crystal  symmetry  case  theory  remark  result
Ti2Rh  I4/mmm, tetragonal  -  DFT-LDA  -  average DOS within approximately ±0.4 eV of the Fermi level 0.609 states/eV per atom
Ba2Pt3Ga  Pmm2, orthorhombic  neutral Ba_i center, simulation box of 24 atoms  hybrid DFT (HSE06)  -  average DOS within approximately ±0.4 eV of the Fermi level 0.348 states/eV per atom
W3S5Te  Cm, monoclinic  -  r²SCAN+D3(BJ)  -  directionally averaged hole effective mass (harmonic mean) 0.781 m0
MgZnO2  Pmc2_1, orthorhombic  neutral H_i center, vs. pure elements, 32 atoms/cell  r²SCAN+rVV10  -  defect formation enthalpy ΔHf 1.99 eV
BaSrAl2(110) surface  Cmcm, orthorhombic  d_slab = 8.8 Å  DFT-LDA  -  work function Φ 2.24 eV
MgCd3Zn4O8  Pm, monoclinic  Hg_Cd center (site 3 of 3), 1-in-6 replacement  hybrid DFT (HSE06)  -  ΔE_sub 1.86 eV
WIrRhAl  I4/mmm, tetragonal  -  MS-PBEl  -  average DOS within approximately ±0.4 eV of the Fermi level 0.305 states/eV per atom; enthalpy of mixing ΔH_mix from the P4/mmm end members WRh2Al and WIr2Al -9.491 meV atom⁻¹
Hf2Te3(100) surface  P2_1/m, monoclinic  d_slab = 13.9 Å  r²SCAN+SOC  doubtful  average DOS within approximately ±0.2 eV of the Fermi level 0.224 states/eV per atom
Co2NiAl3(11-20) surface  P3m1, trigonal  d_slab = 6.7 Å  hybrid DFT (HSE06)  -  net magnetic moment μ 0.62 Bohr magnetons per atom
MgSeO4 (magnesium selenate)  Pnma, orthorhombic  H_O center (site 3 of 3), 1-in-32 replacement  DFT (r2SCAN)  -  total magnetization of the cell 1 μ_B; maximum site-projected spin moment 0.328 μ_B
In5P3S3  Pmm2, orthorhombic  -  SCAN  doubtful: it includes the strain energy of another functional's geometry  formation energy -0.51 eV atom⁻¹
CrMoAs2(010) surface  Pmc2_1, orthorhombic  d_slab = 6.2 Å  r²SCAN+rVV10  -  work function Φ 3.43 eV